When [WO(C4H4O6)(OH)2(H2O)]⁰(aq) (distorted octahedral, singlet, ligand bound by 1 alcohol O and 1 carboxyl O, protonated at alcohol O and carboxyl O; ligand, in any protonation state: L-tartrate) is calculated with B3LYP-D4/C-PCM with no outer waters, the highest harmonic wavenumber is 3804 cm-1.

When Ru(CH3S)(H2O)5²⁺ (aq) (octahedral, doublet, ligand bound by 1 thiol S; ligand, in any protonation state: methanethiolate) is calculated with B3LYP-D4/C-PCM with no outer waters, the highest harmonic wavenumber is 3804 cm-1.

When [Cu(CH3S)(H2O)2]⁰(aq) (distorted T-shaped, singlet, ligand bound by 1 thiol S; ligand, in any protonation state: methanethiolate) is calculated with B3LYP-D4/C-PCM with no outer waters, the highest harmonic wavenumber is 3841 cm-1.

When [Fe(C2H9N2)(OH)(H2O)4]³⁺ dissolved in water (octahedral, sextet, ligand bound by 1 amine N, protonated at amine N; ligand, in any protonation state: ethylenediamine) is calculated with B3LYP-D4/C-PCM with no outer waters, the highest harmonic wavenumber is 3808 cm-1.

We ran B3LYP-D4/C-PCM with no outer waters on aqueous [TiO(C4H2O4)(H2O)3] (distorted octahedral, singlet, ligand bound by 2 carboxyl O; ligand, in any protonation state: maleate) and found that its highest harmonic wavenumber is 3837 cm-1.

When Bi(C3H4N2)(OH)(H2O)4²⁺ (aq) (pentagonal pyramidal, singlet, ligand bound by 1 ring N, protonated at ring N; ligand, in any protonation state: pyrazole) is calculated with B3LYP-D4/C-PCM with no outer waters, the highest harmonic wavenumber is 3821 cm-1.

We ran B3LYP-D4/C-PCM with no outer waters on aqueous [BiF3(H2O)2] (distorted square pyramidal, singlet) and found that its highest harmonic wavenumber is 3825 cm-1.

We ran B3LYP-D4/C-PCM with no outer waters on [Fe(C3H2O4)(OH)(H2O)3]⁰(aq) (octahedral, sextet, ligand bound by 2 carboxyl O; ligand, in any protonation state: malonate) and found that its highest harmonic wavenumber is 3825 cm-1.

When aqueous [Al(SO4)2(H2O)4]⁻ (octahedral, singlet, ligand bound by 2 sulfuryl O; ligand, in any protonation state: sulfate) is calculated with B3LYP-D4/C-PCM with no outer waters, the highest harmonic wavenumber is 3790 cm-1.

We ran B3LYP-D4/C-PCM with no outer waters on [VO2(C2H4O2)(H2O)3]⁺ in aqueous solution (distorted octahedral, singlet, ligand bound by 1 carboxyl O, protonated at carboxyl O; ligand, in any protonation state: acetate) and found that its highest harmonic wavenumber is 3826 cm-1.

We ran B3LYP-D4/C-PCM with no outer waters on [Ce(SO4)(OH)(H2O)6]⁰(aq) (dodecahedral, doublet, ligand bound by 1 sulfuryl O; ligand, in any protonation state: sulfate) and found that its highest harmonic wavenumber is 3839 cm-1.

When Bi(H2PO4)(H2O)7²⁺ (aq) (square antiprismatic, singlet, ligand bound by 1 phosphoryl O, protonated at phosphoryl O ×2; ligand, in any protonation state: phosphate) is calculated with B3LYP-D4/C-PCM with no outer waters, the highest harmonic wavenumber is 3827 cm-1.

We ran B3LYP-D4/C-PCM with no outer waters on VO(NH3)(H2O)4²⁺ (aq) (oct., spin mult. 2) and found that its highest harmonic wavenumber is 3826 cm-1.

When aqueous [SiF6]²⁻ (octahedral, singlet) is calculated with B3LYP-D4/C-PCM with no outer waters, the highest harmonic wavenumber is 676 cm-1.

We ran B3LYP-D4/C-PCM with no outer waters on aqueous [NbO(C2H6O7P2)(OH)(H2O)2] (distorted octahedral, singlet, ligand bound by 2 phosphoryl O, protonated at alcohol O and phosphoryl O ×2; ligand, in any protonation state: 1-hydroxyethane-1,1-diphosphonate) and found that its highest harmonic wavenumber is 3804 cm-1.

We ran B3LYP-D4/C-PCM with no outer waters on the aqueous [Ru(NH3)(H2O)5]4+ complex (octahedral coordination, spin triplet) and found that its highest harmonic wavenumber is 3734 cm-1.